{"formula": "monoclinic K₆Hg₃O", "sg": "C2/m, monoclinic", "xc": "HSE06 hybrid DFT", "N(E) within ~0.2 eV of E_F [states/eV per atom]": 0.430}
{"formula": "rhombohedral vanadium sesquioxide", "case": "-1% biaxial strain in the (11-20) plane", "xc": "optB88-vdW", "net magnetic moment μ [μB per atom]": 0.4}
{"formula": "trigonal Cd₃MgSe₂Te₂", "sg": "P3m1, trigonal", "xc": "DFT-LDA", "V/N [Å^3/atom]": 30}
{"formula": "trigonal PdAuNiSn₂", "sg": "P3m1, trigonal", "case": "-0.5% biaxial strain in the (10-10) plane", "xc": "DFT (PBEsol)", "N(E) within ~0.2 eV of E_F [states/eV per atom]": 0.411, "E_strained − E_unstrained [meV/atom]": 0.323, "mean biaxial stress (tension positive) [GPa]": -0.469}
{"formula": "baddeleyite-type TiO2", "sg": "P21/c", "case": "+3% shear strain between [100] and [010]", "xc": "DFT-LDA", "E_strained − E_unstrained [meV/atom]": 4.009, "shear stress τ [GPa]": 4.612}
{"formula": "tetragonal Cd₅S₃Te₂", "sg": "I4̄m2, tetragonal", "case": "-2.25% uniaxial strain along [001], other dimensions held", "xc": "PET-OMAD-S+D3(BJ) (machine-learned potential)", "lowest q = 0 optical phonon frequency ν_opt (minus sign if imaginary) [cm^-1]": 23.65}
{"formula": "orthorhombic WTi₂C₃", "sg": "Amm2, orthorhombic", "xc": "mBEEF", "remark": "doubtful: it includes the strain energy of another functional's geometry", "E_form [eV/atom]": -0.1}
{"formula": "tetragonal MgSnN₂ (magnesium tin nitride)", "sg": "I4̄2d, tetragonal", "case": "+2% uniaxial strain along [100]", "xc": "PET-MAD-S 1.6 (machine-learned potential)", "V/N [Å^3/atom]": 14}
{"formula": "Nb2TaMo", "sg": "Fm-3m", "xc": "DFT (PBEsol)", "N(E) within ~0.2 eV of E_F [states/eV per atom]": 1.063, "mean Fermi speed [10⁵ m/s]": 5.979, "Hill shear modulus [GPa]": 50.10, "VRH-averaged elastic modulus E [GPa]": 139.3, "elastic constant C11 [GPa]": 316.1, "elastic constant C12 [GPa]": 158.5}
{"formula": "orthorhombic GaNbO₄ (gallium niobate)", "sg": "Pnc2, orthorhombic", "xc": "DFT (PBEsol)", "B_0 [GPa]": 189}
{"formula": "orthorhombic Rb₂CuAuO₄", "sg": "Amm2, orthorhombic", "xc": "HSE06 hybrid DFT", "computed VBM–CBM gap [eV]": 2.4}
{"formula": "trigonal InGa₇Se₆S₂", "sg": "P3m1, trigonal", "xc": "r2SCAN+D3(BJ)", "V/N [Å^3/atom]": 24}
{"formula": "rhombohedral Ta₂AlC", "sg": "R3m, rhombohedral", "xc": "HSE06 hybrid DFT", "N(E) within ~0.2 eV of E_F [states/eV per atom]": 0.286, "mean Fermi speed [10⁵ m/s]": 6.590}
{"formula": "monoclinic CdHg₂ZnTe₃S", "sg": "Cm, monoclinic", "xc": "DFT (PBEsol)", "V/N [Å^3/atom]": 30}
{"formula": "monoclinic Li₂AlRhO₄", "sg": "P2/m, monoclinic", "xc": "r2SCAN+D3(BJ)-ATM", "remark": "doubtful", "harmonic mean of the directional hole effective masses [m₀]": 4.741}
{"formula": "trigonal TiPt₃S₈", "sg": "P3̄m1, trigonal", "xc": "r2SCAN+D3(BJ)", "remark": "without LO-TO splitting", "top zone-centre optical mode [cm^-1]": 366}